DFT results

[HSE] ZnRh₅ (No. 123), (101) surface, film thickness 13.1 Å (remark: doubtful: it includes the strain energy of another functional's geometry): E_surf = 2.33 J/m²
[r²SCAN] MnSbS₂Cl (No. 62), (010) surface, film thickness 3.8 Å (remark: not the ground state): E_surf = 0.25 J/m²
[r²SCAN] Ru₅TaTi₄ (No. 123), (110) surface, film thickness 8.7 Å: E_surf = 2.66 J/m²
[PET-OMAD-S (machine-learned potential)] Bi₂AuSb (No. 166), (101̄0) surface, film thickness 3.7 Å: E_surf = 0.44 J/m²
[HSE] Au5Ag2Al (Pbam), (100) surface, 14.0 Å film (remark: doubtful: it includes the strain energy of another functional's geometry): E_surf = 0.94 J/m²
[HSE] ZrSc₃ (No. 187), (112̄0) surface, film thickness 8.1 Å (remark: doubtful: it includes the strain energy of another functional's geometry): E_surf = 1.37 J/m²
[HSE] PdNi5 (P-3m1), (11-20) surface, 7.6 Å film (remark: doubtful: it includes the strain energy of another functional's geometry): E_surf = 1.53 J/m²
[vdW-DF3-opt2] Zn₄Sc₅La (No. 123), (101) surface, film thickness 13.1 Å (remark: doubtful: it includes the strain energy of another functional's geometry): E_surf = 1.49 J/m²
[MS-B86bl] B1 AmP, (001) surface, film thickness 14.0 Å (remark: doubtful: it includes the strain energy of another functional's geometry): E_surf = 0.75 J/m²
[r²SCAN] Pd₂YMg (No. 123), (110) surface, film thickness 9.5 Å: E_surf = 1.04 J/m²
[HSE03] Pt3Ni (R-3m), (11-20) surface, 6.8 Å film (remark: doubtful: it includes the strain energy of another functional's geometry): E_surf = 2.08 J/m²
[HSE] MgHg2Te3 (Imm2), (010) surface, 13.8 Å film: E_surf = 0.13 J/m²
[HSE] Al₆FeSi₂ (No. 189), (101̄0) surface, film thickness 5.8 Å (remark: doubtful: it includes the strain energy of another functional's geometry): E_surf = 0.75 J/m²
[GGA-PBEsol] MoTa₂ (No. 12), (100) surface, film thickness 12.0 Å: E_surf = 3.26 J/m²
[PET-MAD-S 1.6 (machine-learned potential)] AlWTa₂ (No. 123), (110) surface, film thickness 4.7 Å: E_surf = 2.41 J/m²
[optB86b-vdW] RuSeTe (No. 14), (100) surface, film thickness 12.3 Å (remark: doubtful: it includes the strain energy of another functional's geometry): E_surf = 1.05 J/m²